We ran vdW-DF-C09 on Pd3 Sc1 Zn2 [No. 123] and found that its average volume per atom is 14.9 Å³/atom.
We ran PBEsol on CoPt4Zn [P4/mmm] and found that its longitudinal wave velocity of the polycrystalline aggregate is 4.561 km/s, its transverse wave speed c_T in a polycrystalline solid is 2.291 km/s and its θ_D from elastic constants is 317.6 K.